CaSc2O4 (Pnma)
functional: r2SCAN0
static k value: 18

Sr₃Ga₂O₆ (I4/mmm)
functional: HSE06
static k value: 16

Sr2GdRuO6 (P21/c)
functional: r2SCAN, with HSE06's ε∞
static k value: 23

gallium sesquitelluride (Ga₂Te₃) (Cc)
functional: r2SCAN
static k value: 13

V₅O₁₂ (P2₁/c)
functional: r2SCAN+U, with HSE06's ε∞
static k value: 31

Cd2SnO4 (Pbam)
functional: r2SCAN
static k value: 13

TlGaO₂ (Ima2)
functional: r2SCANh
static k value: 21

orthorhombic LaScO3 (Pnma)
functional: HSE06
static k value: 28
measured: static permittivity = 30 (298 K)

Ce₃GeO₈ (I4̄2m)
functional: r2SCAN
static k value: 30

Cu4HfTe4 (P-43m)
functional: r2SCAN
static k value: 10

Pb2B2O5 (P1)
functional: r2SCAN+rVV10
static k value: 14

Zn₂Sn₂AsP₃ (C2)
functional: r2SCAN
static k value: 13

chalcopyrite NaPN₂
functional: r2SCANh
static k value: 9

CrVO4-type iron(III) phosphate
functional: r2SCAN+U, with HSE06's ε∞
static k value: 12

Ag2CdGeS4 (Pmn21)
functional: r2SCANh
static k value: 9

Cs₂ZnTiS₄ (Fddd)
functional: HSEsol
static k value: 7